Simulation summary

1. Sc₂InAl₂N₅ [Immm, #71]: DFT-r2SCAN mean electron mass 0.70 m_e
2. ScAlO₃ [Cm, #8], -1.6% [100] uniaxial strain: DFT (LDA) (remark: doubtful: the differences between the cells may be largely numerical noise or rounding) mean electron mass 1.60 m_e
3. PbCdS₂ [P3m1, #156]: DFT-PBE mean electron mass 0.42 m_e
4. Cu4InGa3O8 [P-3m1]: DFT-PBEsol mean electron mass 0.52 m_e
5. Sn₂S₃O₁₂ [R-3, #148]: GLLB-SC mean electron mass 2.22 m_e
6. GeSiS₂Se₂ [C2, #5]: DFT-PBEsol mean electron mass 0.53 m_e
7. Mg3Zn4S2Se5 [R3m]: DFT-PBE mean electron mass 0.15 m_e
8. KBe₂BO₃F₂ [R32, #155], at a pressure of 5 GPa: DFT-r2SCAN mean electron mass 0.57 m_e
9. Ga₅Al₃N₈ [Cm, #8], -2.4% biaxial strain parallel to (001): DFT (LDA) mean electron mass 0.24 m_e
10. Mo4S7Se [P3m1], -1.5% biaxial strain in the (0001) plane: DFT (LDA) mean electron mass 0.54 m_e
11. Ba₂LaNbO₆ [C2/m, #12], +0.75% biaxial strain parallel to (010): DFT-PBEsol mean electron mass 0.77 m_e
12. WMoS₂Se₂ [P-3m1, #164], -0.5% [1-100] uniaxial strain: GFN1-xTB (tight binding) (remark: doubtful: it relaxed to a cell whose proportions differ from the given one's by over 8%) mean electron mass 0.98 m_e